Computed values

Q: What does r2SCAN ΔSCF on r2SCAN+rVV10 geometries give for a C atom (in C3H8ClOSi; bonded to 2 H, C and Si) of the adsorbed product of the step O-Si(nPr)Cl2* + H2O → O-Si(nPr)Cl(OH)* + HCl (earlier: Si(nPr)Cl3 binds at O-H and loses Cl as HCl) on amorphous SiO2 with a surface OH density of 4.1 nm⁻² (θ = 0.69 nm⁻²) (remark: not checked against measurements; one small patch, and a learned potential made the glass; the surface is metastable, as it has a lower form; the product may have lower forms)?
A: The core-level C 1s binding-energy shift (relative to C bonded to 2 H, C and Si in gaseous Si(nPr)Cl3) is -0.62 eV, the initial-state part of the C 1s shift (relative to C bonded to 2 H, C and Si in gaseous Si(nPr)Cl3) is -0.22 eV and the final-state (screening) part of the C 1s shift (relative to C bonded to 2 H, C and Si in gaseous Si(nPr)Cl3) is -0.40 eV.